- NaLaRuSi [P4/nmm, no. 129]: r²SCAN+rVV10 ΔE_f -0.59 eV atom⁻¹